formula; theory; remark; sum of migration energy and any defect formation energy [eV]
diffusive transport of C in a bulk bcc Mo matrix; RPBE; the same calculation in r2SCAN missed its lab check; 1.24